Computed values

CHNH* dissociation to HCN* + H* at the (110) surface of molybdenum
functional: RPBE//rev-vdW-DF2
remark: not checked against measurements
reaction energy with each species adsorbed separately: -0.64 eV

CH3C(C)C(CC)CHCHCC* → CCCHCHCCC* + CH3CC* on Ru(0001)
functional: optB88-vdW//rev-vdW-DF2
remark: not checked against measurements
reaction energy with each species adsorbed separately: 0.04 eV

the reaction cyclo[C(CCH3)CCCHCH]* → cyclo[C(CCH2)CCCHCH]* + H* on Ni/Si-terminated NiSi(111)
functional: RPBE//rev-vdW-DF2
remark: not checked against measurements
reaction energy with each species adsorbed separately: 0.07 eV

WBr5* + Zn* -> WBr4* + ZnBr* on W (110)
functional: r2SCAN+rVV10//rev-vdW-DF2
remark: this method puts whole depositions too far uphill
reaction energy with each species adsorbed separately: -0.65 eV

amorphous SiO2 with 4.1×10¹⁴ OH/cm², reaction MoF6 → MoF5* + F* at a full inhibitor layer of acetic acid (bound by AcOH + OH* → C2H3O2* + H2O; 3.4 per nm²), 1.45 nm² cell
functional: optB88-vdW//r2SCAN+rVV10
remark: not checked against measurements; one patch of a glass that a learned potential made; the slab has a lower form
reaction energy before product desorption, relative to the separated reactants: -0.17 eV